Computed values

hexagonal Ti$_3$FeCu$_2$Al$_3$ [P-62m] | r²SCAN | net magnetization: 0.00 μB per atom
triclinic Na$_2$CeCuF$_8$ [P-1] | r²SCAN shifted to the HSE06 gap | RI (long-wavelength limit): 1.57 | high-frequency dielectric constant ε$_∞$: 2.47 | real part of the complex refractive index at 589 nm: 1.61 | long-wavelength birefringence: 0.128 | optical birefringence at 589 nm: 0.169 | ν$_d$: 18
monoclinic C$_{12}$H$_{16}$N$_2$O$_4$Se [C2] | r²SCAN+SOC | valence-band spin splitting: 0.00 meV | energy separation of the spin-split conduction bands: 0.00 meV
trigonal BiZrSbO$_6$ [P-31c] | r²SCAN | antimony 5s occupation number per atom: 0.7 | band center ε_5s − E$_{VBM}$ of occupied Sb states: -8.24 eV | antimony 5p occupation number per atom: 1.0 | band center ε_5p − E$_{VBM}$ of occupied Sb states: -5.14 eV | oxygen 2p occupation number per atom: 5.0 | band center ε_2p − E$_{VBM}$ of occupied O states: -2.93 eV
rhombohedral NiFe$_2$(PO$_4$)$_3$ [R-3c] | HSE | calculated energy gap: 0.00 eV
monoclinic Pt$_6$AgB$_3$ [Cm] | r²SCAN | platinum 5d occupation number per atom: 8.9 | occupied Pt 5d band centre relative to E$_F$: -3.82 eV | silver 4d occupation number per atom: 9.8 | occupied Ag 4d band centre relative to E$_F$: -4.15 eV | boron 2p occupation number per atom: 2.4 | occupied B 2p band centre relative to E$_F$: -5.32 eV
tetragonal Na$_2$NbF$_6$ [P4$_2$/mnm] | r²SCAN | net magnetization: 0.11 μB per atom
orthorhombic FeRh$_3$ [Cmmm] | r²SCAN | iron 3d density of states at the Fermi energy per eV per iron atom: 0.66 | rhodium 4d density of states at the Fermi energy per eV per rhodium atom: 0.91